compound & space group & method & modulus of elasticity in shear [GPa] & modulus of elasticity [GPa] \\
\hline
Zn₄Ni₇Te₂ & P4mm & r2SCAN & 50 & 131 \\
PtCoH & P4/mmm & r2SCAN & 83 & 220 \\
Sr2CaB2N4 & R-3m & r2SCAN & 40 & 104 \\
Fe₃CuO₆ & R3 & r2SCAN+U & 92 & 240 \\
Pb₃Ni₆As₅ & P3̄m1 & r2SCAN & 20 & 56 \\
CsNb18C9O6 & P-31m & r2SCAN & 54 & 140 \\
BeCdTe₂ & I4̄2d & r2SCAN & 24 & 63 \\
Ga₄ZnCo₂Ge & P2 & r2SCAN+rVV10 & 72 & 180 \\
CaSc2O4 & Fd-3m & PBEsol & 51 & 137 \\
CsGa3Th3Te3 & C2/m & r2SCAN+rVV10 & 24 & 59 \\
yttrium oxychloride & Pmmn & r2SCAN & 17 & 41 \\
PdTa₂ & P4/nmm & r2SCAN & 72 & 193 \\
RuPrGe & P4/nmm & r2SCAN & 43 & 111 \\
HfLi₄S₄ & Pnma & r2SCAN & 14 & 38 \\
hafnium dichloride & P6₃/mmc & r2SCAN+D4 & 24 & 59 \\
In₈Zn₆PbSe₂₀ & I4̄ & r2SCAN+rVV10 & 20 & 51 \\
CuBiS₂ & Pnma & r2SCAN+rVV10 & 27 & 70 \\
CuY₂LiSe₄ & P2₁/c & r2SCAN & 25 & 66 \\
Nb₂ZrS₆ & P6₃/mcm & r2SCAN+rVV10 & 29 & 71 \\
WCu₂Te₄ & Pban & r2SCAN+rVV10 & 17 & 43 \\
Nb₅BaKO₉ & P4mm & r2SCAN & 112 & 280 \\
MoSi2O7 & Ima2 & r2SCAN+U & 27 & 55 \\
Ru₂B & P6̄m2 & r2SCAN & 163 & 418 \\
sodium metasilicate & Cmc2₁ & PBEsol & 35 & 89 \\
FeMgO₂ & Pmmn & r2SCAN+U & 72 & 190 \\
Ta₄ZrHf₂N₈ & P2/m & PBEsol & 173 & 429 \\
AuPt₂Bi₂Te₄ & P3̄m1 & r2SCAN+D4 & 30 & 77 \\
CaBe5N4 & I-4 & r2SCAN & 134 & 327 \\
TiCu₂O₃ & C2/m & r2SCAN+U & 14 & 40 \\
YNb3O6 & R-3 & r2SCAN & 45 & 120 \\
CaNb2O4 & Pbcm & r2SCAN & 74 & 193 \\
PdK₂Te₂ & Immm & r2SCAN+rVV10 & 11 & 30 \\